Simulation summary

awaruite (FeNi3), (110) surface, outermost layer a half-occupied layer of Ni, subsurface FeNi by r2SCAN -> directionally averaged tensile surface stress 1.7 N/m
8H-ZnS, Fe-on-Zn substitution, Wyckoff site 2b, x = 1/3, y = 2/3, z = 0.12 by r2SCAN with HSE06 band edges -> unpaired-spin count for q = +1 5, unpaired-spin count for q = 0 4, unpaired-spin count for q = -1 3
Sc2FeZnC (space group P4/mmm), (001) surface, ending in half a plane of FeZn over Sc2C by r2SCAN -> μ_loc (topmost Fe atoms) 2.44 μB
PtSi3As2 (space group P1), Se-on-As substitution, site 1a: 0.44 0.69 0.31 by HSE06 (remark: further charges may be stable) -> (+/0) defect level above the top of the valence band 0.76 eV, (+/0) defect level below the bottom of the conduction band 0.00 eV
copper gold fluoride CuAu2F8 (space group P21/c), (001) surface, outermost layer a half-occupied layer of Au2F6, subsurface F by r2SCAN -> Au surface-atom displacement along the outward normal, referenced to the slab center -0.05 angstrom
Al2P2Se6 (space group R3) by r2SCAN+rVV10 -> formation energy per atom -0.46 eV per atom
titanium tin oxide Ti3SnO7 (space group P21/m), neutral O vacancy defect, Wyckoff position 2e at (0.34, 0.25, 0.45), O-rich limit by r2SCAN (remark: Another defect let the crystal relax to a form that is 3 meV per atom lower, so the crystal is unstable at 0 K) -> formation energy before geometry optimization 4.87 eV, change in total magnetic moment 0.0 μB
Cu6NbVTe8 (space group P-42m), W on Nb's site, in the growth that favours it most by r2SCAN+rVV10 with HSE06 band edges (remark: further charges may be stable) -> defect formation energy ΔH_D,q (q = +1, E_F = E_V) -0.38 eV, defect formation energy ΔH_D,q (q = 0, E_F = E_V) 0.78 eV
lithium barium silicide Li2BaSi (space group Pmmn), (010) surface, outermost layer Li, subsurface BaSi by r2SCAN -> specific surface energy 0.58 J m⁻²
NaPTeO5 (space group P-1), (10-1) surface, ending in Na over O by r2SCAN -> Na surface-atom displacement along the outward normal, referenced to the slab center -0.41 angstrom
LaZnPO (space group P4/nmm), O vacancy defect, growth conditions giving the lowest defect formation energy by r2SCAN with HSE06 band edges (remark: further charges may be stable) -> defect formation energy ΔH_D,q (q = +2, E_F = E_V) -0.87 eV, defect formation energy ΔH_D,q (q = +1, E_F = E_V) 0.03 eV
Ga2Al2As2O9 (space group Pbam), O vacancy defect, Wyckoff position 2c at (0, 0.5, 0) by r2SCAN with HSE06 band edges -> unpaired-spin count for q = +2 0.00, unpaired-spin count for q = 0 0.00, unpaired-spin count for q = -1 1, unpaired-spin count for q = -2 0.00
calcium manganese tantalum oxide Ca2MnTa2O8 (space group C2/c), (100) surface, outermost layer a half-occupied layer of Mn, subsurface O, from the bulk band edges by r2SCAN+U -> electron affinity 1.79 eV
In2O3, Sb migration by the interstitial mechanism, bixbyite, charge +5 by RPA+ on r2SCAN's orbitals (remark: In r2SCAN a form with the displaced host atom further from the guest, or the host further rearranged, lies up to 1.4 eV below the lowest compact form; this method missed its lab check) -> E_mig for diffusion in three dimensions 1.75 eV
hafnium germanide Hf3Ge2 (space group P4/mbm), dilute S dopant by r2SCAN (remark: it replaces Ge; with a chemical potential of -1.13 eV for the replaced atom) -> solution energy E_sol (elemental solute reference) -1.97 eV
B-Ta2O5, F-on-O substitution, 8f site at (0.11, 0.45, 0.97) by DD-RSH-CAM (remark: further charges may be stable) -> zero-phonon transition energy for hole capture by the q = 0 defect 5.00 eV, reorganization energy for hole capture by the q = 0 defect 0.82 eV, average phonon energy for hole capture in charge state 0 92 meV, lower-bound Huang-Rhys factor for capture of a hole by the defect with charge 0 9.0, classical barrier for nonradiative hole capture in charge state 0 5.29 eV, peak photon energy emitted if hole capture by the 0 charge state is radiative 4.18 eV
calcium bismuth oxide CaBi2O4 (space group C2/m), H in an interstitial position by DD-RSH-CAM (remark: further charges may be stable) -> (+/0) defect level above the top of the valence band 3.70 eV, (+/0) defect level below the bottom of the conduction band 0.09 eV
barium magnesium iron hydride BaMg2FeH8 (space group P-3m1), (0001) surface, outermost layer H, subsurface Ba, from the bulk band edges by r2SCAN -> valence band maximum below the vacuum level 4.07 eV
ordered In0.25Ga0.75N (space group P-43m), H in an interstitial position, growth conditions giving the lowest defect formation energy by r2SCAN with HSE06 band edges -> defect formation energy ΔH_D,q (q = +1, E_F = E_V) -0.30 eV, defect formation energy ΔH_D,q (q = 0, E_F = E_V) 1.83 eV
Cu2Ga2Se3S (110) surface (space group C2), outermost layer Cu, subsurface Se, from the bulk band edges by r2SCAN -> electron affinity 4.24 eV
HoMo6Se8 (space group R-3), (11-20) surface, ending in Se over Se and Mo by r2SCAN -> specific surface energy 0.44 J m⁻²
CaxY1−xVO3 (x = 0.375) (space group Pnma), statistically disordered mixed crystal by r2SCAN+U -> mixing enthalpy ΔH_mix -3.2 meV atom⁻¹, mixing enthalpy interaction parameter -0.068 eV per shared site, net spin moment m_s 0.33 Bohr magnetons per atom, mass density 5.08 g cm⁻³, (V − V_Vegard)/V_Vegard -0.1 %
4H-AlN, N antisite on the Al site, site 2a: 0 0 0 by DD-RSH-CAM (remark: further charges may be stable) -> (2+/+) defect level above the top of the valence band 2.00 eV, (2+/+) defect level below the bottom of the conduction band 4.33 eV, (+/0) defect level above the top of the valence band 2.90 eV, (+/0) defect level below the bottom of the conduction band 3.43 eV, (0/−) defect level above the top of the valence band 3.34 eV, (0/−) defect level below the bottom of the conduction band 2.99 eV
lutetium tantalum oxide LuTaO4 (space group I41/a), O vacancy defect by r2SCAN with HSE06 band edges (remark: further charges may be stable) -> emission FWHM at 300 K for hole capture in charge state +1 0.69 eV